{"formula": "reaction Rh(EtCp)(chd)* + H* → Rh(chd)* + EtCpH* on Rh(111)", "case": "EtCpH: 1-ethylcyclopentadiene, chd: 1,3-cyclohexadiene", "xc": "harmonic transition-state theory on RPBE//rev-vdW-DF2", "remark": "the path may rise further; only an estimate, as no saddle converged", "200 °C forward rate constant per site at unit coverages, log10(k/s⁻¹)": 2.9, "300 °C forward rate constant per site at unit coverages, log10(k/s⁻¹)": 4.6, "400 °C forward rate constant per site at unit coverages, log10(k/s⁻¹)": 5.8, "log10 k_b (s⁻¹ per site, unit coverages) at 300 °C": -3.9}
{"formula": "surface reaction Ru(C2H5)(ads) + O(ads) → Ru(CH3CH)(ads) + OH(ads) on Ru(0001)", "xc": "harmonic transition-state theory on RPBE//rev-vdW-DF2", "200 °C forward rate constant per site at unit coverages, log10(k/s⁻¹)": -3.8, "300 °C forward rate constant per site at unit coverages, log10(k/s⁻¹)": -0.9, "400 °C forward rate constant per site at unit coverages, log10(k/s⁻¹)": 1.1, "log10 k_b (s⁻¹ per site, unit coverages) at 300 °C": 6.2}